Simulation summary

In the lab, NaOsO3 (Pnma) shows a Néel temperature of 410 K (GdFeO3 type perovskite, coincides with metal-insulator transition).
Q: What does r2SCAN linear response, Monte Carlo give for orthorhombic perovskite NaOsO3 (transition: Néel)?
A: The T_N (linear response) is 684 K.